[PET-MAD-S 1.6+D3(BJ) (machine-learned potential)] orthorhombic BaAlGaPo4 in I222: lowest optical phonon at the zone centre (negative if imaginary) = 27.61 cm⁻¹
[MACE-MPA-0 (machine-learned potential)] orthorhombic Cu2ZnSnS2Te2 in Fmm2: bulk modulus = 50 GPa
[DFT (r2SCAN)] B2 FeV, -1% isotropic strain within the (001) plane (remark: doubtful): lowest optical phonon at the zone centre (negative if imaginary) = 197.2 cm⁻¹
[HSE06@PBE] rhombohedral RbYS2 in R-3m: computed smallest direct gap = 4.051 eV
[DFT-PBEsol] tetragonal Pd4CuGaP in P4/mmm: density of states within about 0.2 eV of the Fermi level = 0.424 states/eV per atom, shear modulus (Hill average) = 58.87 GPa, Young's modulus (Hill average) = 159.6 GPa, elastic constant C11 = 247.1 GPa, elastic constant C12 = 165.9 GPa, elastic constant C13 = 142.7 GPa
[MACE-MPA-0 (machine-learned potential)] cubic Rh2ZnAl in Fm-3m: lowest optical phonon at the zone centre (negative if imaginary) = 185.4 cm⁻¹
[PET-MAD-S 1.6 (machine-learned potential)] tetragonal Rb2CaCl2I2 in I4/mmm, +1% isotropic strain within the (001) plane: energy relative to the unstrained cell = 1.135 meV/atom, mean in-plane stress, positive in tension = 0.460 GPa
[PET-MAD-S 1.6 (machine-learned potential)] CuAl2-type Ta2Ni in I4/mcm, -3% isotropic strain within the (001) plane (remark: without LO-TO splitting): top optical phonon = 305 cm-1